Calculations on CdGeO6Te in P312 with r2SCAN yield a highest Γ-point phonon frequency without LO–TO splitting of 716 cm⁻¹, a frequency of the most intense Raman mode in the 120–400 cm⁻¹ range of 257 cm⁻¹, a Raman efficiency of the most intense line between 120 and 400 cm⁻¹ of 25.1 10⁻⁹ per cm and steradian, a peak area of the strongest Raman mode in the 120–400 cm⁻¹ region normalized to the area of the entire spectrum of 5 % and a total Raman dS/dΩ (non-LO modes, 120–400 cm⁻¹) of 43.8 10⁻⁹ per cm and steradian.
Calculations on Dy3GaO6 in Cmc2_1 with r2SCAN yield a highest Γ-point phonon frequency without LO–TO splitting of 677 cm⁻¹, a Raman efficiency of the most intense line between 700 and 1400 cm⁻¹ of 0.0 10⁻⁹ per cm and steradian and a total Raman dS/dΩ (non-LO modes, 700–1400 cm⁻¹) of 0.0 10⁻⁹ per cm and steradian.
Calculations on CrF6Gd in R-3 with r2SCAN+U yield a highest Γ-point phonon frequency without LO–TO splitting of 609 cm⁻¹, a strength of the most intense infrared absorption line normalised to the summed strength of all lines of 50 %, an integrated molar absorption coefficient of the strongest IR line of 1452 km/mol per formula unit, a total IR intensity per unit volume of 23.99 km/mol per Å³ and a ν (strongest IR line) of 498 cm⁻¹.
With r2SCAN+rVV10, we obtain for BLiSi in F-43m a highest Γ-point phonon frequency without LO–TO splitting of 637 cm⁻¹, a Raman efficiency of the most intense line between 700 and 1400 cm⁻¹ of 0.0 10⁻⁹ per cm and steradian and a total Raman dS/dΩ (non-LO modes, 700–1400 cm⁻¹) of 0.0 10⁻⁹ per cm and steradian.
Calculations on Au2BaIn in Pnma with r2SCAN yield a highest Γ-point phonon frequency without LO–TO splitting of 153 cm⁻¹, a minimum optical vibrational frequency of 23 cm⁻¹ and a vibrational frequency of barium moving in phase with its own copies of 79.9 cm⁻¹.
With r2SCAN, we obtain for LaSnSbO6 in P312 a highest Γ-point phonon frequency without LO–TO splitting of 671 cm⁻¹, a frequency of the most intense Raman mode in the 120–400 cm⁻¹ range of 216 cm⁻¹, a Raman efficiency of the most intense line between 120 and 400 cm⁻¹ of 42.2 10⁻⁹ per cm and steradian, a peak area of the strongest Raman mode in the 120–400 cm⁻¹ region normalized to the area of the entire spectrum of 13 % and a total Raman dS/dΩ (non-LO modes, 120–400 cm⁻¹) of 53.1 10⁻⁹ per cm and steradian.
With r2SCAN, we obtain for MgZn2N2 in Ibca a highest Γ-point phonon frequency without LO–TO splitting of 595 cm⁻¹, a minimum optical vibrational frequency of 95 cm⁻¹ and a root mean square phonon frequency ω_rms of 359 cm⁻¹.
Calculations on O7Sc2Si2 in P-1 with r2SCAN yield a highest Γ-point phonon frequency without LO–TO splitting of 1080 cm⁻¹, a Raman efficiency of the most intense line between 120 and 400 cm⁻¹ of 19.9 10⁻⁹ per cm and steradian, a peak area of the strongest Raman mode in the 120–400 cm⁻¹ region normalized to the area of the entire spectrum of 6 % and a total Raman dS/dΩ (non-LO modes, 120–400 cm⁻¹) of 183.2 10⁻⁹ per cm and steradian.
Calculations on Ni2SbScSnZr in R3m with r2SCAN yield a highest Γ-point phonon frequency without LO–TO splitting of 244 cm⁻¹, a minimum optical vibrational frequency of 120 cm⁻¹ and a root mean square phonon frequency ω_rms of 183 cm⁻¹.
Calculations on BaCu2O8V2 in I-42d with r2SCAN+U yield a highest Γ-point phonon frequency without LO–TO splitting of 931 cm⁻¹, a strength of the most intense infrared absorption line normalised to the summed strength of all lines of 29 %, an integrated molar absorption coefficient of the strongest IR line of 3121 km/mol per formula unit, a total IR intensity per unit volume of 63.78 km/mol per Å³ and a ν (strongest IR line) of 773 cm⁻¹.
With r2SCAN, we obtain for MnCr2O4 in Fd-3m a highest Γ-point phonon frequency without LO–TO splitting of 671 cm⁻¹, a strength of the most intense infrared absorption line normalised to the summed strength of all lines of 65 %, an integrated molar absorption coefficient of the strongest IR line of 2984 km/mol per formula unit, a total IR intensity per unit volume of 62.03 km/mol per Å³ and a ν (strongest IR line) of 458 cm⁻¹.
With r2SCAN+U, we obtain for NiO10P2Ti2 in P2_1/c a highest Γ-point phonon frequency without LO–TO splitting of 1146 cm⁻¹.
With r2SCAN+rVV10, we obtain for MgB4 in Pnma a highest Γ-point phonon frequency without LO–TO splitting of 1137 cm⁻¹, a Raman efficiency of the most intense line between 700 and 1400 cm⁻¹ of 5815.1 10⁻⁹ per cm and steradian, a peak area of the strongest Raman mode in the 700–1400 cm⁻¹ region normalized to the area of the entire spectrum of 20 % and a total Raman dS/dΩ (non-LO modes, 700–1400 cm⁻¹) of 16420.2 10⁻⁹ per cm and steradian.